DFT results

| Compound | Space group | Case | Method | Remark | Surface formation energy [J/m^2] |
|---|---|---|---|---|---|
| (1 0 0)-oriented Ag2 As1 Na1 O4 surface | I$\bar{4}$2m, No. 121 | 12.3 Å thick | HISS | doubtful: it includes the strain energy of another functional's geometry | 0.69 |
| CdZn3Se3Te | P3m1 | (11-20) surface, 10.3 Å film | PBEsol | - | 0.20 |
| (0 0 1)-oriented Cu3 Ni1 Pt2 surface | I4$_{1}$/amd, No. 141 | 16.5 Å thick | PBEsol | - | 2.07 |
| (1 0 0)-oriented B1 Nb1 W1 surface | Cmcm, No. 63 | 8.1 Å thick | HSE06 | doubtful: it includes the strain energy of another functional's geometry | 4.41 |
| V11Ru | Immm | (001) surface, 6.2 Å film | SOGGA | doubtful: it includes the strain energy of another functional's geometry | 3.12 |
| (10$\bar{1}$0)-oriented delafossite CuGaO$_{2}$ surface | - | 4.3 Å thick | SevenNet-0 (machine-learned potential) | - | 1.49 |
| CdZn4SSe4 | I-4m2 | (100) surface, 6.0 Å film | r2SCAN | - | 0.45 |
| (0 1 0)-oriented Ba1 In1 Pd1 surface | C2/m, No. 12 | 9.5 Å thick | LDA | doubtful: it includes the strain energy of another functional's geometry | 0.97 |